When the (010) surface of Bi$_{4}$PO$_{4}$Cl in C2/m (7.7-Å-thick slab) is calculated with vdW-DF-C09, the electron affinity (EA) is 3.47 eV.
When the (110) surface of AlScN$_{2}$ in P4/mmm (6.4-Å-thick slab) is calculated with PBEsol, the electron affinity (EA) is 2.35 eV.
When the (100) surface of hafnium oxide in P4$_{2}$/nmc (3.5-Å-thick slab) is calculated with r2SCAN, the electron affinity (EA) is 1.96 eV. Experimentally, HfO2 (phase not stated) has an electron affinity of 2.5 eV.
When the (10$\bar{1}$0) surface of SnSiGe$_{2}$ in P6$_{3}$mc (H-capped slab of thickness 3.6 Å) is calculated with BLYP, the electron affinity (EA) is 3.27 eV.
When the (100) surface of PbCdSe2 in Pmn21 (8.1 Å film) is calculated with PBE, the electron affinity (EA) is 3.95 eV.
We ran vdW-DF2 on a 2D slab of gallium(II) sulfide and found that its electron affinity (EA) is 4.09 eV.
We ran r2SCAN on a 2D slab of nickel phosphorus trisulfide in C2/m (1 layer thick) (remark: not the ground state) and found that its electron affinity (EA) is 4.83 eV.
We ran PBE on Sn substituting for Ge in a sheet of MgGeBr6 (1 in 4) and found that its electron affinity (EA) is 5.58 eV.
We ran PBE+D3(BJ) on a 2D slab of MoWSe$_{3}$Te in P2/m (1 layer thick) (remark: doubtful) and found that its electron affinity (EA) is 3.42 eV.
When the (11$\bar{2}$0) surface of InAuSeTe in R3m (9.1-Å-thick slab) is calculated with rev-vdW-DF2, the electron affinity (EA) is 4.66 eV.
We ran PBE on the (100) surface of titanium orthosilicate in Pmn2$_{1}$ (7.1-Å-thick slab) and found that its electron affinity (EA) is 4.35 eV.
When the (100) surface of InGaAl2N4 in I-4 (4.6 Å film) is calculated with HSEsol, the electron affinity (EA) is 3.28 eV.
When a 2D slab of Ti$_{2}$ZrHf$_{2}$S$_{10}$ in C2 (thickness of 2 layers) is calculated with PBE+D3(BJ), the electron affinity (EA) is 5.59 eV.
We ran PBE on a 2D slab of FeOCl-type hafnium nitride chloride (1 layer thick) and found that its electron affinity (EA) is 3.92 eV.
When the (100) surface of SiGeO$_{4}$ in P2$_{1}$ (4.3-Å-thick slab) is calculated with PBEsol, the electron affinity (EA) is 4.02 eV.
When the (0001) surface of lonsdaleite germanium (H-capped slab of thickness 10.0 Å) is calculated with HSE06, the electron affinity (EA) is 3.97 eV.
We ran HSE06@PBE on the (11-20) surface of Pb2TeS in R-3m (8.9 Å film) and found that its electron affinity (EA) is 3.38 eV.
We ran PBE on the (11-20) surface of Ga5PAs4 in R3m (6.0 Å film) and found that its electron affinity (EA) is 4.71 eV.
We ran LDA on the (10$\bar{1}$0) surface of 4H-silicon carbide (H-capped slab of thickness 5.4 Å) and found that its electron affinity (EA) is 2.14 eV.
We ran SCAN on a neutral tellurium-site vacancy (site 6 of 6) in a sheet of BiSb$_{3}$Te$_{6}$ (periodic cell with 20 atoms) (remark: doubtful) and found that its electron affinity (EA) is 4.40 eV.
We ran PBEsol on the (010) surface of HZO in P2$_{1}$/m (5.4-Å-thick slab) and found that its electron affinity (EA) is 2.95 eV.
When a sheet of WSSe in Imm2 (1 layer) is calculated with r2SCAN+rVV10, the electron affinity (EA) is 3.73 eV.
We ran rSCAN on a 2D slab of In$_{2}$SeS in P$\bar{3}$m1 (thickness of 3 layers) (remark: doubtful) and found that its electron affinity (EA) is 4.57 eV.
We ran PBEsol on the (100) surface of SnGeSi in C2/m (H-capped slab of thickness 18.6 Å) and found that its electron affinity (EA) is 4.08 eV.